When a W<sub>Hf</sub> center in ferroelectric orthorhombic HfO<sub>2</sub> (charge -3, spin 1/2, about C1 symmetry, nucleus: O with 1 W at 2.03 Å and 3 Hf at 2.04 to 2.86 Å, 2.03 Å from the atom with the most spin) is calculated with PBEsol on HSE06 geometries (remark: the electron may be partly the host's own; the sign means little, as η is near 1), the ¹⁷O quadrupole coupling constant is -2.67 MHz.